Computed values

## FeCo6 (R-3)
r2SCAN results
mass per unit volume: 8.88 g/cm3
decomposition energy ΔEd (compound minus competing phases): 59 meV atom⁻¹
cohesive energy Ec: 4.72 eV atom⁻¹
DOS(EF): 0.73 per eV per atom

## emplectite (BiCuS2)
r2SCAN+rVV10 results
mass per unit volume: 6.48 g/cm3
decomposition energy ΔEd (compound minus competing phases): -4 meV atom⁻¹
cohesive energy Ec: 3.56 eV atom⁻¹
experiment: density 6.38 g/cm³ (emplectite, 298 K)

## BeAl2SiN4 (Pc)
diffusion Monte Carlo on cohesion (with LDA's fixed nodes, against r2SCAN) results
DMC correction to E_coh: -0.05 eV atom⁻¹

## Gd2Cu(SO4)2(TeO3)2 (P-1)
HSE06 results
HSE06 bulk modulus: 44 GPa
HSE06 shear modulus G: 29 GPa
HSE06 Young's modulus: 72 GPa

## FePd5 (Cmmm)
r2SCAN results
bulk modulus: 185 GPa

## ScFeAl (Amm2)
the RPA on formation and cohesion (on r2SCAN's orbitals) results
RPA atomization energy per atom: 4.17 eV atom⁻¹
formation energy E_f at the RPA level: -0.382 eV atom⁻¹

## CePd2Sn2 (P21/m)
r2SCAN results
remark: the magnetic order is undecided
net spin moment: 0.22 μB per atom

## cementite (Fe3C) (Pnma)
r2SCAN results
net spin moment: 1.75 μB per atom
experiment: saturation moment per atom 1.2 μB (cementite, 291 K, average per Fe atom at 18 C)

## PtCrSbO6 (P42nm)
r2SCAN+U results
bulk modulus: 236 GPa

## Tl6TeO12 (R-3)
r2SCAN results
bulk modulus: 137 GPa

## Ta5Mn4Ru (P4/mmm)
r2SCAN results
bulk modulus: 259 GPa

## Sn3Se4 (Cmmm)
HSE06 results
computed band-gap energy: 0.00 eV